Compound & Space group & Functional & ρ$_{calc}$ [g/cm^3] & Average nearest-neighbour interatomic distance [angstrom] & Unit-cell edge length a [angstrom] & Length of lattice vector c [angstrom] & La-site bond length averaged over the 9 nearest neighbours [angstrom] \\
\hline
tetragonal La$_{2}$CoO$_{4}$ & I4/mmm & DFT (PBE) & 7.096 & 2.150 & 3.823 & 12.83 & 2.642 \\